Calculated properties

HSE06 ΔSCF on r2SCAN+rVV10 geometries gives an N atom (in a molecule with no bond to the surface; bonded to H, N and C; donating an H bond to O) of intact adsorbed benzotriazole on amorphous SiO2 with 4.1 Si-CH3 per nm² (coverage 0.69 per nm²) (remark: not checked against measurements; one small patch, and a learned potential made the glass) a core-level N 1s binding-energy shift (relative to N bonded to H, C and N in gaseous benzotriazole) of -1.51 eV.